{"formula": "silicon carbide", "sg": "F-43m", "case": "substitutional F on the C site at the Si core of the Lomer edge dislocation, Burgers vector 1/2⟨110⟩, line along ⟨110⟩, glide plane (001), core structure: 5/7 ring, one defect per 12.3 Å of line", "xc": "HSE06 on r2SCAN geometries", "remark": "the same calculation in r2SCAN missed its lab check in Si; the crystal between the cell's cores is strongly sheared", "binding energy to the dislocation (positive if they attract, Fermi level at mid-gap, charge +1 at the core and +2 in the bulk) [eV]": 3.15, "binding energy to the dislocation (positive if they attract, charge +3) [eV]": 2.77, "binding energy to the dislocation (positive if they attract, charge +1) [eV]": 3.28}